crystal & system & method & remark & log10 γ (reaction probability per gas-phase collision with the surface, no blocking by the layer, 300 °C) \\
\hline
reaction Ru(C2H5)Cp(CO)2* → Ru(C2H5)Cp(CO)* + CO* on Ru(0001) precovered with 3.8 NH per nm² & supercell area of 1.59 nm² & harmonic transition-state theory on RPBE//rev-vdW-DF2 & may be too fast, as any rise to the separated fragments isn't counted & -12.0 \\
CH$_{3}$OH* dissociation to CH$_{3}$O* + H* on Br/Mo(110) with 6.2 Br atoms/nm² & supercell area of 1.12 nm² & harmonic transition-state theory on optB88-vdW//rev-vdW-DF2 & the same calculation in rev-vdW-DF2 missed its lab check on clean surfaces' barriers; any barrier to entering the layer is left out & 0.0 \\